Simulation summary

HSE06 hybrid DFT run on Ta5Nb2Co6 [R-3m], (10-11) surface, 12.6 Å film (remark: doubtful: it includes the strain energy of another functional's geometry) finished: surface energy = 3.16 J/m2
HISS run on trigonal SrLaZn2Si2(11-20) [P-3m1], slab thickness = 10.5 Å finished: density of states within about 0.2 eV of the Fermi level = 0.397 states/eV per atom
HSE12s run on orthorhombic Fe4PtNi [Pmmm] finished: computed band gap = 0.00 eV
MACE-MPA-0 (machine-learned potential) run on monoclinic BeZnTe2 [Cm] finished: shear modulus (Hill average) = 27.33 GPa, Young's modulus (Hill average) = 70.66 GPa, Poisson's ratio (Hill average) = 0.293, longitudinal speed of sound in a polycrystal = 4.229 km/s, transverse speed of sound in a polycrystal = 2.290 km/s, elastic Debye temperature = 256.0 K